DFT-PBEsol run on SrRh2As2 [P21/c], (001) surface, 8.4 Å film finished: density of states within about 0.2 eV of the Fermi level = 0.350 states/eV per atom
DFT-r2SCAN run on tetragonal TaWSi4 [P4/mmm] finished: density of states within about 0.2 eV of the Fermi level = 0.196 states/eV per atom
vdW-DF-C09 run on VZnGa2, thin (100)-oriented layer, slab thickness of about 9 Å finished: density of states within about 0.2 eV of the Fermi level = 0.727 states/eV per atom, spin polarisation near the Fermi level = -1.11 %, largest spin moment on one atom = 1.759 μB
r2SCAN+rVV10 run on tetragonal Ti4Fe5Ga(101) [P4/mmm], 8.6 Å thick film (remark: doubtful) finished: density of states within about 0.2 eV of the Fermi level = 0.620 states/eV per atom, spin polarisation near the Fermi level = -5.63 %, largest spin moment on one atom = 3.019 μB